fluorine interstitial in melt-quenched amorphous InGaZnO₄ (270 K/ps), EF at the CBM, referenced to ½F₂ | hybrid DFT (HSE06) (remark: a learned potential made the glass; not checked against measurements) | standard deviation of the formation energy over sites, charge state -1: 0.26 eV